Calculated properties

2H-WSe2 (P63/mmc) with Br on 1.56% of the Se sites (5.0×10²⁰ cm⁻³), bulk layered crystal, periodic array of neutral dopants, at the undoped r2SCAN+rVV10 lattice, no spin-orbit coupling / r²SCAN on r²SCAN+rVV10 geometries (remark: not checked against measurements; the mass is rough, as the band is strongly mixed) / zone-folding-corrected Fermi velocity ratio vF(doped)/vF(undoped band) 0.92
BAs (F-43m) with a substitutional germanium concentration of 1.1×10²¹ cm⁻³ (3.12% of the boron sublattice), neutral dopants on a regular lattice, r2SCAN cell of the dopant-free crystal, SOC off / TASK on r²SCAN geometries (remark: not checked against measurements) / zone-folding-corrected Fermi velocity ratio vF(doped)/vF(undoped band) 0.97 / unfolded spectral weight at the Fermi level 78 % / projection of the band onto Ge atoms at the Fermi surface 8.6 % / projection of the pristine host band onto the atom the dopant replaces, at the Fermi surface 1.4 %
bulk Si (Fd-3m) containing O_Si defects at a site fraction of 0.781% (3.9×10²⁰ cm⁻³), non-SOC calculation, ordered array of charge-neutral dopants, local symmetry C2v, undoped lattice constants from r2SCAN / r2SCAN meta-GGA (remark: not checked against measurements) / conduction band velocity normalized to the undoped band's at the level one electron per dopant would reach (corrected for the dopant array's band folding) 0.97 / conduction-band spectral weight after unfolding, at the energy one electron per impurity atom would reach 92 % / O contribution to the conduction band at the energy reached by filling it with one electron per dopant 0.6 % / wavefunction weight of the undoped conduction band on the replaced atom, at the nominal Fermi level for one electron per impurity atom 0.8 %
bulk GaSb (F-43m) in which 1.56% of the gallium sites are occupied by cadmium (impurity density 2.7×10²⁰ cm⁻³), ordered doping with neutral centers, lattice parameters constrained to undoped r2SCAN+rVV10 values, excluding spin-orbit coupling / LAK on r²SCAN geometries (remark: not checked against measurements) / zone-folding-corrected Fermi velocity ratio vF(doped)/vF(undoped band) 0.97 / unfolded spectral weight at the Fermi level 92 % / projection of the band onto Cd atoms at the Fermi surface 1.7 % / projection of the pristine host band onto the atom the dopant replaces, at the Fermi surface 0.4 %